Formula, Space group, System, Functional, Remark, Result
AgPd2Sr2, "P4/mbm, no. 127", "(100)-oriented surface, 18.5 Å film", DFT-r2SCAN, -, surface formation energy 0.76 J m⁻²
AlIn2Sb3, "Imm2, no. 44", "(010)-oriented surface, 13.5 Å film", DFT-HSE06, -, ionization energy 4.95 eV
Sc2GaAl2N5, Imm2, "neutral Al-on-Sc antisite (site 1 of 2), 50-atom cell, from the pure elements", DFT-HSE06, -, E_f 0.36 eV
Y6SbTe3S2, "C2/m, no. 12", "neutral native Y interstitial (Y_i), 36-atom cell", DFT (LDA), -, density of states N(E) averaged over approximately EF ± 0.4 eV 0.464 states/eV per atom
SnPt2Si2, "P6_3/mmc, no. 194", "Al on the Sn site (Al_Sn), 1 in 8", DFT-HSE06, doubtful: it includes the strain energy of another functional's geometry, substitutional energy -0.72 eV
Sc2YN3, "P4/nmm, no. 129", -, DFT-HSE06, -, calculated Eg 0.99 eV
Hf2BN, "Cmcm, no. 63", "(100)-oriented surface, 8.3 Å film", mBEEF, -, work function φ 3.91 eV
ZrFeGa, P-62m, -, MACE-MPA-0 (machine-learned potential), -, elastic stiffness constant C44 67.45 GPa; largest normal-mode wavenumber at the simulation cell's Brillouin-zone center 201.0 cm-1; VRH Poisson's ratio 0.321; longitudinal sound speed in the polycrystalline material 4.963 km/s; aggregate shear-wave velocity VS 2.547 km/s; θD^el 338.6 K
Cu2NiIr, "P4mm, no. 99", "(110)-oriented surface, 3.7 Å film", DFT-r2SCAN, -, surface formation energy 2.26 J m⁻²
IrFe2Ti, "F-43m, no. 216", "Ru on the Ir site (Ru_Ir), 1 in 8", DFT-r2SCAN, doubtful, density of states N(E) averaged over approximately EF ± 0.4 eV 0.420 states/eV per atom; spin polarization around the Fermi energy -15.69 %; total spin moment per cell 40.12 Bohr magnetons; largest atomic spin magnetic moment 3.131 Bohr magnetons
W8Ti, "I4/mmm, no. 139", -, DFT-r2SCAN, -, density of states N(E) averaged over approximately EF ± 0.2 eV 0.320 states/eV per atom
Bi3Sb3S4Te5, "P1, no. 1", "isolated sheet, 2 layers", rVV10, doubtful, EA 4.61 eV